Within r2SCAN+rVV10, non-crystalline Si0.95B0.05O0.07N1.27 (remark: a learned potential made the glass) is found to have a harmonic specific heat at 500 K of 0.964 J/g·K and a harmonic specific heat at 600 K of 1.04 J/g·K.